{"formula": "6H-zinc sulfide", "case": "neutral Zn vacancy defect (Vac_Zn) (site 2 of 3), 36-atom cell, Zn-rich", "xc": "LDA", "remark": "doubtful: it includes the strain energy of another functional's geometry", "defect formation enthalpy ΔHf [eV]": 4.30}
{"formula": "BaTiNiAs2", "sg": "I-4m2", "case": "neutral As vacancy, 25-atom cell, from the pure elements", "xc": "r2SCAN", "defect formation enthalpy ΔHf [eV]": 3.78}
{"formula": "GaRu3Sc4", "sg": "R-3m, No. 166", "case": "neutral Sc vacancy defect (Vac_Sc) (next to 1 Ga, 7 Ru and 6 Sc), 32-atom cell, from the pure elements", "xc": "PBEsol", "remark": "doubtful", "defect formation enthalpy ΔHf [eV]": 2.28}
{"formula": "AlGa2Zr", "sg": "I-4m2, No. 119", "case": "neutral Zr vacancy defect (Vac_Zr), 36-atom cell, from the pure elements", "xc": "HSE06", "remark": "doubtful: it includes the strain energy of another functional's geometry", "defect formation enthalpy ΔHf [eV]": 3.21}
{"formula": "AuPd2Si4", "sg": "R-3m, No. 166", "case": "neutral Pd-on-Si antisite (Pd_Si) (6-fold site), 28-atom cell, from the pure elements", "xc": "PBEsol", "defect formation enthalpy ΔHf [eV]": 0.07}
{"formula": "MgAgCl3", "sg": "R-3", "case": "neutral Ag vacancy, 40-atom cell, from the pure elements", "xc": "HSE06", "remark": "doubtful: it includes the strain energy of another functional's geometry", "defect formation enthalpy ΔHf [eV]": 1.80}
{"formula": "ZrNbN2", "sg": "P63mc", "case": "neutral Zr-on-Nb antisite, 32-atom cell, from the pure elements", "xc": "r²SCAN+D3(BJ)", "defect formation enthalpy ΔHf [eV]": -1.50}
{"formula": "Ca2CuLa", "sg": "P4mm, No. 99", "case": "neutral Cu-on-La antisite (Cu_La), 32-atom cell, from the pure elements", "xc": "HSE06", "remark": "doubtful: it includes the strain energy of another functional's geometry", "defect formation enthalpy ΔHf [eV]": 0.56}
{"formula": "KAuCdSe2", "sg": "P-1", "case": "neutral Se vacancy, 30-atom cell, from the pure elements", "xc": "r2SCAN", "defect formation enthalpy ΔHf [eV]": 2.09}
{"formula": "Mg2Pd", "sg": "I41/amd, No. 141", "case": "neutral Mg vacancy defect (Vac_Mg) (14-fold site), 48-atom cell, Mg-rich", "xc": "r2SCAN", "defect formation enthalpy ΔHf [eV]": 1.74}
{"formula": "Ge6SSe3Te2", "sg": "P1, No. 1", "case": "neutral Ge-on-Se antisite (Ge_Se) (site 1 of 3), 36-atom cell, from the pure elements", "xc": "r2SCAN", "remark": "doubtful: it includes the strain energy of another functional's geometry", "defect formation enthalpy ΔHf [eV]": 1.50}
{"formula": "Al2Cu3Ti5", "sg": "P3m1, No. 156", "case": "neutral Al-on-Ti antisite (Al_Ti) (site 2 of 5), 40-atom cell, from the pure elements", "xc": "r2SCAN", "defect formation enthalpy ΔHf [eV]": -1.18}
{"formula": "MgHf4S8", "sg": "C2/m", "case": "neutral Hf vacancy (site 2 of 2), 26-atom cell, from the pure elements", "xc": "PBEsol", "defect formation enthalpy ΔHf [eV]": 3.96}
{"formula": "GeSi5", "sg": "P2/c, No. 13", "case": "neutral Ge-on-Si antisite (Ge_Si) (site 1 of 3), 48-atom cell, Ge-rich", "xc": "rev-vdW-DF2", "remark": "doubtful: it includes the strain energy of another functional's geometry", "defect formation enthalpy ΔHf [eV]": 0.09}
{"formula": "GaRhSb", "sg": "F-43m, No. 216", "case": "neutral Ga-on-Sb antisite (Ga_Sb), 24-atom cell, from the pure elements", "xc": "PET-OMAD-S (machine-learned potential)", "defect formation enthalpy ΔHf [eV]": 0.03}
{"formula": "Ta3Mo", "sg": "Fm-3m", "case": "neutral Mo vacancy, 32-atom cell, Ta-rich", "xc": "LDA", "remark": "doubtful: it includes the strain energy of another functional's geometry", "defect formation enthalpy ΔHf [eV]": 4.16}